| Compound | Symmetry | Theory | Result |
|---|---|---|---|
| tin(IV) pyrophosphate (SnP$_2$O$_7$) | P2$_1$/c | r2SCAN meta-GGA | bulk modulus 43.5 GPa |
| GdPdAl | P$\bar{6}$2m | r2SCAN meta-GGA | logarithmic volume derivative of the magnetic moment 0.08; bulk modulus 95.8 GPa |
| V$_3$Fe | P4/mmm | r2SCAN meta-GGA | 3d orbital population per V atom (occupied states) 4.0; E$_F$-referenced center of mass of the occupied V 3d partial DOS -1.59 eV; 3d orbital population per Fe atom (occupied states) 6.8; E$_F$-referenced center of mass of the occupied Fe 3d partial DOS -2.40 eV |
| C$_2$H$_{10}$Ce$_2$F$_{10}$N$_2$ | C2/c | r2SCAN+rVV10 shifted to the HSE06 gap | long-wavelength index of refraction 1.68; optical dielectric constant 2.82; real part of the complex refractive index at 589 nm 1.72; long-wavelength birefringence 0.021; Δn(589 nm) 0.025; V$_d$ 22 |
| MgPd2Pt4 | C2/m | r2SCAN meta-GGA | unsigned quadrupole coupling constant (QCC) of Pd 41.5 MHz; highest-frequency Pd NQR line 12.4 MHz |
| Cs$_6$AuH$_3$F$_2$ | C2/m | r2SCAN+rVV10 | 2p orbital population per F atom (occupied states) 5.8; occupied F 2p band center relative to the valence band maximum -3.23 eV |
| CrPTeS$_3$ | C2/m | r2SCAN+rVV10 | intralayer electron effective mass 0.50 mₑ; electron DOS effective mass 1.3 mₑ; effective DOS N$_c$ (T = 300 K) 3.8e+19 cm^-3; energy distance to the next-lowest conduction band with the same spin orientation 0.21 eV; effective mass of a hole (m*$_h$) 0.92 mₑ; effective hole mass in the layer plane 1.2 mₑ |
| TiW | P4/nmm | r2SCAN meta-GGA | minimum W–W interatomic distance 2.70 Å; minimum Ti–W interatomic distance 2.75 Å |